Computed values

G0W0@ωB97X-D3(BJ)//ωB97X-D3(BJ) gives gaseous ClO3 (name: chlorine trioxide) (remark: not checked against measurements) a binding energy of occupied level 13 (counted from the highest, with levels of like energy grouped) of 34.0 eV and a binding energy of occupied level 14 (counted from the highest, with levels of like energy grouped) of 39.3 eV.
G0W0@ωB97X-D3(BJ)//ωB97X-D3(BJ) predicts that gaseous Ni(dmae)2 (name: bis(2-dimethylaminoethoxo)nickel) (remark: not checked against measurements) has a binding energy of occupied level 13 (counted from the highest, with levels of like energy grouped) of 12.8 eV, a binding energy of occupied level 14 (counted from the highest, with levels of like energy grouped) of 13.1 eV, a binding energy of occupied level 15 (counted from the highest, with levels of like energy grouped) of 13.1 eV, a binding energy of occupied level 16 (counted from the highest, with levels of like energy grouped) of 13.4 eV, a binding energy of occupied level 17 (counted from the highest, with levels of like energy grouped) of 14.1 eV and a binding energy of occupied level 18 (counted from the highest, with levels of like energy grouped) of 14.3 eV.